titanium tungsten oxide TiWO<sub>5</sub> (space group Amm2, orthorhombic), (100) in-plane biaxial strain of +0.75%
functional: DFT-LDA
average DOS within approximately ±0.2 eV of the Fermi level: 0.090 states/eV per atom
strain energy per atom: 2.352 meV/atom
half-trace of the in-plane stress tensor (compression negative): 3.903 GPa

Pd4GeSi (space group P-6m2)
functional: r2SCAN+rVV10
average DOS within approximately ±0.2 eV of the Fermi level: 0.436 states/eV per atom

FeCoPtNi intermetallic (space group Pmmm, orthorhombic), (001) in-plane biaxial strain of +1.6%
functional: SCAN
average DOS within approximately ±0.2 eV of the Fermi level: 0.450 states/eV per atom
mean Fermi velocity ⟨v<sub>F</sub>⟩: 4.845 10⁵ m/s
spin polarization P close to the Fermi level: -33.69 %
largest atomic spin magnetic moment: 3.250 Bohr magnetons

zirconium molybdenum carbide Zr<sub>3</sub>MoC<sub>4</sub> (space group C2/m, monoclinic)
functional: r2SCAN meta-GGA
average DOS within approximately ±0.2 eV of the Fermi level: 0.347 states/eV per atom

MoMn intermetallic (space group Cmmm, orthorhombic)
functional: PW91
average DOS within approximately ±0.2 eV of the Fermi level: 0.986 states/eV per atom
mean Fermi velocity ⟨v<sub>F</sub>⟩: 4.335 10⁵ m/s
spin polarization P close to the Fermi level: 38.20 %
largest atomic spin magnetic moment: 1.541 Bohr magnetons

ordered W<sub>0.5</sub>Mo<sub>0.5</sub>O<sub>2</sub> (space group Cmmm, orthorhombic)
functional: r2SCAN meta-GGA
average DOS within approximately ±0.2 eV of the Fermi level: 0.293 states/eV per atom

ordered W<sub>0.5</sub>Mo<sub>0.5</sub> (space group Cmme, orthorhombic), (100) in-plane biaxial strain of +1%
functional: GGA-PBEsol
average DOS within approximately ±0.2 eV of the Fermi level: 0.545 states/eV per atom
mean Fermi velocity ⟨v<sub>F</sub>⟩: 7.313 10⁵ m/s
half-trace of the in-plane stress tensor (compression negative): 5.184 GPa

CeMg<sub>2</sub> Laves phase
functional: r2SCAN+rVV10
average DOS within approximately ±0.2 eV of the Fermi level: 2.179 states/eV per atom
spin polarization P close to the Fermi level: 71.11 %
largest atomic spin magnetic moment: 1.039 Bohr magnetons

full-Heusler LiPd<sub>2</sub>Ge
functional: r2SCAN meta-GGA
average DOS within approximately ±0.2 eV of the Fermi level: 0.418 states/eV per atom
mean Fermi velocity ⟨v<sub>F</sub>⟩: 7.727 10⁵ m/s

orthorhombic NiGe (space group Pnma), -3% biaxial strain in the (010) plane, other dimensions held
functional: WC
average DOS within approximately ±0.2 eV of the Fermi level: 0.284 states/eV per atom

anti-CdI2-type ditantalum carbide, (0001) in-plane biaxial strain of +1%
functional: PW91
average DOS within approximately ±0.2 eV of the Fermi level: 0.248 states/eV per atom
strain energy per atom: 4.666 meV/atom
half-trace of the in-plane stress tensor (compression negative): 5.219 GPa

Ge2Si3C3Sn2 (space group P3m1), +0.5% biaxial strain in the (0001) plane
functional: rev-vdW-DF2
average DOS within approximately ±0.2 eV of the Fermi level: 0.166 states/eV per atom
strain energy per atom: 0.511 meV/atom
half-trace of the in-plane stress tensor (compression negative): 1.128 GPa